Formula & Space group & Case & Theory & Magnetic moment [Bohr magnetons per atom] \\
\hline
KLaNiO3 (potassium lanthanum nickel oxide) & C2/m, no. 12 & - & PBE+U & 0.00 \\
Fe3GaO6 (iron gallium oxide) & R3, no. 146 & +1% biaxial strain in the (0001) plane & mBJ & 0.50 \\
MnFeCo & I4mm & +2% uniaxial strain along [100], other dimensions held & DFT-PBEsol & 2.16 \\
NaCrP2S7 & C2 & - & PBE0 & 0.27 \\
CrPtS4 (chromium platinum sulfide) & P2/m, no. 10 & - & LDA (VWN) & 0.39 \\
SbVTe4 & P-6m2, no. 187 & - & SCAN & 0.19 \\
AgCoMnO4 (silver cobalt manganese oxide) & Pnma, no. 62 & - & PBE+U & 0.14 \\
intermetallic TiCoNiAg & P4mm, no. 99 & - & DFT-PBE & 0.04 \\
FeCoGa2 & P21 & - & DFT-PBEsol & 0.56 \\
CrNbS4 (chromium niobium sulfide) & Cmmm, no. 65 & -1.5% biaxial strain in the (001) plane & DFT (LDA) & 0.38 \\
intermetallic Co2Cu & I4/mcm, no. 140 & - & vdW-DF-C09 & 1.08 \\
VSn3S8 & P2/m & -1.5% uniaxial strain along [100] & PBE+D3(BJ) & 0.06 \\